Calculated properties

Task: estimate the PBEsol result for Sn₂ZnO₃ [Pmn2₁, orthorhombic] (remark: doubtful).
Answer: me* 0.39 m₀

Task: estimate the r2SCAN result for the AuCu₂NiSn₂(100) surface [C2/m, monoclinic] (slab thickness = 13.0 Å).
Answer: average DOS within approximately ±0.2 eV of the Fermi level 0.406 states/eV per atom

Task: estimate the PBEsol result for a neutral Hf vacancy in HfMn4Al [F-43m] (24-atom cell).
Answer: average DOS within approximately ±0.4 eV of the Fermi level 1.299 states/eV per atom, spin polarisation near the Fermi level 11.64 % and highest spin magnetic moment among all atomic sites 0.618 Bohr magnetons

Task: estimate the r2SCAN result for the Nb₈Au(101) surface [I4/mmm, tetragonal] (slab thickness = 6.4 Å).
Answer: E_vac − EF 3.69 eV

Q: What does mBEEF give for the Cs₂PbCl₂At₂(100) surface [I4/mmm, tetragonal] (slab thickness = 14.1 Å)?
A: The E_vac − E_VBM is 5.35 eV.

Q: What does PET-MAD-S 1.6 (machine-learned potential) give for RaPbTeO₆ [P312, trigonal]?
A: The C44 is 40.40 GPa, the Voigt-Reuss-Hill Poisson ratio ν_VRH is 0.290, the isotropic aggregate VP is 4.224 km/s, the aggregate shear-wave velocity VS is 2.298 km/s and the Debye temperature derived from elastic moduli is 295.4 K.

Task: estimate the HSE06 result for a (100)-oriented slab of MoAl (ca. 8 Å thick, outermost aluminum exchanged for silicon).
Answer: E_vac − EF 4.17 eV

Q: What does PBEsol+DMFT give for substitutional manganese on the cobalt site (Mn_Co) in Fe₃CoP₄ [Pm, monoclinic] (1 out of 4)?
A: The long-time d-shell moment in the paramagnet (maximum over sites) is 0.680 Bohr magnetons and the instantaneous d-shell moment (maximum over sites) is 1.902 Bohr magnetons.

Task: estimate the PBEsol result for substitutional indium on the niobium site (In_Nb) in palmierite-type Ba₃Nb₂O₈ (1 out of 4).
Answer: total magnetization of the cell 2 Bohr magnetons and highest spin magnetic moment among all atomic sites 0.497 Bohr magnetons

Task: estimate the PBEsol result for a neutral titanium-on-aluminum antisite defect (Ti_Al) (next to 3 Al, 1 Cu and 8 Ti) in Ti₅Cu₂Al₃ [P1̄, triclinic] (30-site supercell).
Answer: average DOS within approximately ±0.4 eV of the Fermi level 0.982 states/eV per atom

Task: estimate the r2SCAN result for the TiFe₂Co₅(100) surface [I4/mmm, tetragonal] (slab thickness = 5.8 Å) (remark: doubtful).
Answer: nearest-neighbor distance averaged over all atoms 2.420 angstrom, film thickness measured between the outermost atomic centers 4.387 angstrom and smallest interatomic separation 2.346 angstrom

Q: What does HSE06 give for the β-silver cadmium iodide(101) surface [I4̄2m, tetragonal] (slab thickness = 17.0 Å)?
A: The nearest-neighbor distance averaged over all atoms is 2.801 angstrom, the film thickness measured between the outermost atomic centers is 16.35 angstrom and the smallest interatomic separation is 2.747 angstrom.